Ba3Zn6Si4TeO20 (C2/m, monoclinic) by r2SCAN → mean Bader basin volume (Ba) 24.7 Å³, mean Bader basin volume (Zn) 10.1 Å³, mean Bader basin volume (Si) 2.9 Å³, mean Bader basin volume (Te) 8.3 Å³, mean Bader basin volume (O) 14.8 Å³